Computed values

compound & system & method & remark & result \\
\hline
amorphous Si3N4 with 4.3 NH2 and 4.3 NH per nm² & surface Si atom (bonded to 3 N, and to N of the adsorbate; 1.3 Å below the adsorbate-free surface's top heavy atom) beside intact adsorbed Zr(NMe2)4, coverage 0.86 per nm² & r2SCAN on r2SCAN+rVV10 geometries & one small patch, and a learned potential made the glass; the surface is metastable, as it has a lower form; partly dissociated, with a bond stretched by over 18%; a bond of the surface opens & Bader charge of Si (ground state) 3.06 e; Bader charge of Si (with the core hole, counting its charge) 2.96 e \\
amorphous SiO2 with 4.1 OH per nm² & surface Si atom (bonded to 3 O, and to O of the adsorbate; 1.7 Å below the adsorbate-free surface's top heavy atom) beside reacted SO2 (inserted into a surface Si-O bond), coverage 0.69 per nm² & r2SCAN on r2SCAN+rVV10 geometries & one small patch, and a learned potential made the glass; the surface is metastable, as it has a lower form; other products may be lower & Bader charge of Si (ground state) 3.22 e; Bader charge of Si (with the core hole, counting its charge) 3.46 e \\
Si(100)-(2×1):H with H–Si–Si–H dimers & surface Si atom (bonded to H and 2 Si, and to Sn of the adsorbate; 0.1 Å above the adsorbate-free surface's top heavy atom) beside reacted Sn(NMe2)4 (split into C6H18N3Sn (on Si) and C2H6N (on Si)), 0.85 nm⁻² coverage & r2SCAN on r2SCAN+rVV10 geometries & other products may be lower & Bader charge of Si (ground state) 0.48 e; Bader charge of Si (with the core hole, counting its charge) -0.58 e \\
NiSi(010) (clean surface, Pnma indexing, b = shortest axis) & Si atom (bonded to 3 H and Cl, and to Si of the surface) of intact adsorbed SiH3Cl, 0.89 nm⁻² coverage & r2SCAN on r2SCAN+rVV10 geometries & the thin slab distorts; the surface is metastable, as it has a lower form; partly dissociated, with a bond stretched by over 18%; at best metastable, as a reacted form is lower & Bader charge of Si (ground state) 1.68 e; Bader charge of Si (with the core hole, counting its charge) 0.55 e; adsorbate's gain of Bader electrons with the core hole (which overstates the charge transfer) 1.09 \\